Within a collision-limit estimate on CCSD(T)//PBE0-D3(BJ), the gas-phase reaction CoCl2(thf) → CoCl2 + THF (thf: tetrahydrofuran) (remark: not checked against measurements) is found to have an upper limit of log10 k∞ (k∞ in s⁻¹) at 200 °C of 6.0, an upper limit of log10 k∞ (k∞ in s⁻¹) at 300 °C of 7.9 and an upper limit of log10 k∞ (k∞ in s⁻¹) at 400 °C of 9.3.

the gas-phase reaction ZnMe(NEt2) → Zn(NEt2) + Me was studied in a collision-limit estimate on r2SCAN-D4//PBE0-D3(BJ) (remark: not checked against measurements), where its upper limit of log10 k∞ (k∞ in s⁻¹) at 200 °C equals -14.7, its upper limit of log10 k∞ (k∞ in s⁻¹) at 300 °C equals -8.9 and its upper limit of log10 k∞ (k∞ in s⁻¹) at 400 °C equals -4.9.

Within a collision-limit estimate on PBE0-D3(BJ), the gas-phase reaction GeMe3(vinyl) → GeMe3 + vinyl (remark: not checked against measurements) is found to have an upper limit of log10 k∞ (k∞ in s⁻¹) at 200 °C of -20.4, an upper limit of log10 k∞ (k∞ in s⁻¹) at 300 °C of -13.5 and an upper limit of log10 k∞ (k∞ in s⁻¹) at 400 °C of -8.7.

the gas-phase reaction Mo(PhEt)2 → Mo(PhEt) + PhEt (PhEt: ethylbenzene) was studied in a collision-limit estimate on CCSD(T)//PBE0-D3(BJ) (remark: not checked against measurements), where its upper limit of log10 k∞ (k∞ in s⁻¹) at 200 °C equals -21.1, its upper limit of log10 k∞ (k∞ in s⁻¹) at 300 °C equals -13.8 and its upper limit of log10 k∞ (k∞ in s⁻¹) at 400 °C equals -8.7.